Calculated properties

Crystal  Space group  Case  Functional  Remark  Result
RbAgO  I4/mmm  -1.5% isotropic strain within the (100) plane  r2SCAN  -  strain energy 2.059 meV/atom; avg. in-plane stress (+ = tension) -0.829 GPa
cubic perovskite lanthanum titanium trioxide  -  +2.4% isotropic strain within the (001) plane  WC  doubtful  strain energy 15.60 meV/atom
Cu2ZnSnS4  I-42m  +2.4% biaxial strain in the (100) plane  RPBE  -  strain energy 5.304 meV/atom; avg. in-plane stress (+ = tension) 1.603 GPa
willemite-II trisilicon tetranitride  -  [001] axis strained by +3%, remaining dimensions unchanged  MACE-MPA-0 (machine-learned potential)  -  strain energy 10.31 meV/atom; tension-positive uniaxial stress 11.20 GPa
PtBi4  P4/nbm  under +3.6% shear between [110] and [001]  PBE  -  strain energy 0.330 meV/atom; shear stress σs 0.148 GPa
PtPdNi2Si4  Pm  -1% isotropic strain within the (010) plane  SevenNet-0 (machine-learned potential)  -  strain energy 0.726 meV/atom; avg. in-plane stress (+ = tension) -0.850 GPa
Cd2Zn4S3Te3  Cm  +2% biaxial strain in the (001) plane  PBE  -  strain energy 4.577 meV/atom; avg. in-plane stress (+ = tension) 1.361 GPa
tetradymite-type Sb2SeTe2  -  +1.6% isotropic strain within the (0001) plane  vdW-DF-C09  -  strain energy 3.616 meV/atom; avg. in-plane stress (+ = tension) 1.097 GPa
CoNiAl  P3m1  -0.75% biaxial strain in the (10-10) plane  MACE-MPA-0 (machine-learned potential)  -  strain energy 1.186 meV/atom; avg. in-plane stress (+ = tension) -2.139 GPa
Zn2SeTe  R3m  -3% isotropic strain within the (0001) plane  PBE  -  strain energy 16.61 meV/atom; avg. in-plane stress (+ = tension) -3.376 GPa
CaZn3O4  Amm2  +1% isotropic strain within the (010) plane  rigid-ion Morse (force field)  -  strain energy 1.528 meV/atom; avg. in-plane stress (+ = tension) 1.767 GPa
rhombohedral barium titanium oxide  R3m  under +4.5% shear between [0001] and [11-20]  rigid-ion Morse (force field)  doubtful  strain energy 6.164 meV/atom; shear stress σs 3.425 GPa
Cs4HfZrI12  R-3m  -1% isotropic strain within the (10-10) plane  PET-OMat-S (machine-learned potential)  -  strain energy 0.466 meV/atom; avg. in-plane stress (+ = tension) -0.159 GPa
tin(II) fluoride (SnF2)  P41212  -0.8% [100] uniaxial strain  PET-OMat-S (machine-learned potential)  -  strain energy 0.026 meV/atom; tension-positive uniaxial stress -0.065 GPa
LaPt5  P6/mmm  +0.8% [1-100] uniaxial strain  r2SCAN  -  strain energy 0.716 meV/atom; tension-positive uniaxial stress 1.453 GPa
MgCdZn2Te4  Cm  +1.5% (001) biaxial strain, out-of-plane dimension fixed  PET-OMAD-S (machine-learned potential)  -  strain energy 3.911 meV/atom; avg. in-plane stress (+ = tension) 1.320 GPa
Ga5AlP6  Cm  +4.5% biaxial strain in the (001) plane  GFN1-xTB (tight binding)  -  strain energy 32.18 meV/atom; avg. in-plane stress (+ = tension) 4.842 GPa
hexagonal-diamond germanium  P63/mmc  +1.2% isotropic strain within the (0001) plane  LDA  -  strain energy 3.455 meV/atom; avg. in-plane stress (+ = tension) 2.087 GPa
C15 HfZn2  Fd-3m  under +3% shear between [001] and [110]  SevenNet-0 (machine-learned potential)  -  strain energy 1.344 meV/atom; shear stress σs 0.874 GPa
WMoS3Te  P3m1  -1.5% isotropic strain within the (0001) plane  PET-OMat-S+D3(BJ) (machine-learned potential)  -  strain energy 6.251 meV/atom; avg. in-plane stress (+ = tension) -3.550 GPa
hcp Ag  P63/mmc  +3% biaxial strain in the (0001) plane, other dimensions held  EAM (force field)  -  strain energy 20.79 meV/atom; avg. in-plane stress (+ = tension) 5.949 GPa
hexagonal close-packed magnesium metal  -  +3% isotropic strain within the (10-10) plane  PET-OMAD-S (machine-learned potential)  -  strain energy 8.035 meV/atom; avg. in-plane stress (+ = tension) 1.921 GPa
SnSiGe2  P-4m2  +2% (001) biaxial strain, out-of-plane dimension fixed  RPBE  -  strain energy 7.835 meV/atom; avg. in-plane stress (+ = tension) 2.248 GPa
Cd2Zn2S3Se  P3m1  -3% isotropic strain within the (0001) plane  PBEsol  -  strain energy 15.56 meV/atom; avg. in-plane stress (+ = tension) -3.561 GPa